Computed values

formula, system, theory, remark, calculated change in the gap between the host-like VBM and CBM on doping [eV]
2H-WS2 (P63/mmc) with 6.25% of the S atoms replaced by Te (2.3×10²¹ cm⁻³), "bulk layered material, ordered neutral dopants, lattice constants fixed at pristine r2SCAN+rVV10 values, SOC neglected", HSE06 on r2SCAN+rVV10 geometries, this method missed its lab check; other states lie between the host-like edges, -0.132
P63mc GaN containing 2.7×10²¹ cm⁻³ of In_Ga substitutional defects (6.25% of Ga sites), "periodically repeated neutral dopants, lattice constants fixed at the undoped r2SCAN values, no SOC", HSE06 on r2SCAN geometries, this method missed its lab check, -0.141
"Li-substituted ZnTe (F-43m, 1.56% Li occupancy on the Zn site, 2.8×10²⁰ cm⁻³)", "ordered neutral dopants, r2SCAN+rVV10 lattice parameters of the pristine host, spin-orbit coupling neglected", TASK on r2SCAN geometries, the same calculation in HSE06 missed its lab check, 0.002
InGaZnO4 (R3m) with S on 2.78% of the O sites (1.4×10²¹ cm⁻³), "crystal with Ga and Zn in separate layers, periodic array of neutral dopants, site beside 1 Ga and 3 Zn, at the undoped r2SCAN lattice, site symmetry m, no spin-orbit coupling", TASK on r2SCAN geometries, "the same calculation in HSE06 missed its lab check; another form is close in energy, and other methods may prefer it", -0.160
"Li-substituted CdTe (F-43m, 1.56% Li occupancy on the Cd site, 2.3×10²⁰ cm⁻³)", "ordered neutral dopants, r2SCAN+rVV10 lattice parameters of the pristine host, spin-orbit coupling neglected", LAK on r2SCAN geometries, the same calculation in HSE06 missed its lab check, 0.022
"Si-substituted InSb (F-43m, 6.25% Si occupancy on the In site, 9.0×10²⁰ cm⁻³)", "ordered neutral dopants, r2SCAN+rVV10 lattice parameters of the pristine host, spin-orbit coupling neglected", r2SCAN, the same calculation in HSE06 missed its lab check; the doped cell's gap is inverted, -0.161
"Sc-substituted InSb (F-43m, 3.12% Sc occupancy on the In site, 4.5×10²⁰ cm⁻³)", "ordered neutral dopants, r2SCAN+rVV10 lattice parameters of the pristine host, spin-orbit coupling neglected", HSE06 on r2SCAN geometries, this method missed its lab check, 0.162
SiGe (F-43m) with 6.25% of the Ge atoms replaced by Zn (1.5×10²¹ cm⁻³), "ordered alloy, periodically repeated neutral dopants, lattice constants fixed at the undoped r2SCAN values, no SOC", HSE06 on r2SCAN geometries, this method missed its lab check, -0.273
"Si-substituted BAs (F-43m, 1.56% Si occupancy on the As site, 5.7×10²⁰ cm⁻³)", "periodically repeated neutral dopants, lattice constants fixed at the undoped r2SCAN values, no SOC", TASK on r2SCAN geometries, the same calculation in HSE06 missed its lab check, -0.041
cubic ZnS (F-43m) with Br on 6.25% of the S sites (1.6×10²¹ cm⁻³), "periodic array of neutral dopants, at the undoped r2SCAN lattice, no spin-orbit coupling", HSE06 on r2SCAN geometries, this method missed its lab check, -0.132